Simulation summary

Task: estimate the SevenNet-l3i5 (machine-learned potential) result for YScIrNi in F-43m, no. 216.
Answer: lowest optical phonon at the zone centre (negative if imaginary) 83.68 cm⁻¹

Task: estimate the HSE result for SrMgS2O8 in R-3 (+1.5% biaxial strain in the (0001) plane).
Answer: lowest optical phonon at the zone centre (negative if imaginary) 73.97 cm⁻¹

Q: What does GGA-PBEsol give for MoRu3Al2 in P4/mmm, no. 123 (with the lattice vectors of MoRu3Si2)?
A: The lowest optical phonon at the zone centre (negative if imaginary) is 133.0 cm⁻¹.

Task: estimate the PET-OMat-S (machine-learned potential) result for Ga4SnSb2Te in I-42m, no. 121 (pressure: 2 GPa).
Answer: lowest optical phonon at the zone centre (negative if imaginary) 41.96 cm⁻¹

Task: estimate the rigid-ion Morse (force field) result for rutile SnO2 in P42/mnm (+3.6% shear strain between [001] and [110]).
Answer: lowest optical phonon at the zone centre (negative if imaginary) 170.1 cm⁻¹

Task: estimate the MACE-MPA-0 (machine-learned potential) result for tetragonal molybdenum monoboride (biaxially strained by -0.8% in the (100) plane).
Answer: lowest optical phonon at the zone centre (negative if imaginary) 148.5 cm⁻¹

Task: estimate the HSE result for ordered Hf0.75Ti0.25O2 in C2/m, no. 12 (with the lattice vectors of Hf3ZrO8).
Answer: lowest optical phonon at the zone centre (negative if imaginary) -122.6 cm⁻¹

Task: estimate the r2SCAN+D3(BJ)-ATM result for titanite-type CaSi2O5.
Answer: lowest optical phonon at the zone centre (negative if imaginary) 114.5 cm⁻¹, mean electronic relative permittivity 3.097 and long-wavelength refractive index (mean over directions) 1.760

Task: estimate the PET-OMat-S (machine-learned potential) result for ScZrRuCo in P4mm, no. 99 ((100) plane strained biaxially by +2.4%, remaining dimensions unchanged).
Answer: lowest optical phonon at the zone centre (negative if imaginary) 111.1 cm⁻¹

Task: estimate the HSE result for TiVW2 in P4/mmm, no. 123.
Answer: lowest optical phonon at the zone centre (negative if imaginary) 80.47 cm⁻¹

Task: estimate the SevenNet-l3i5 (machine-learned potential) result for TaTiZn4 in Pmmm, no. 47.
Answer: lowest optical phonon at the zone centre (negative if imaginary) 80.99 cm⁻¹

Q: What does GGA-PBEsol give for Ba2AgCu in R3m, no. 160?
A: The lowest optical phonon at the zone centre (negative if imaginary) is 48.45 cm⁻¹.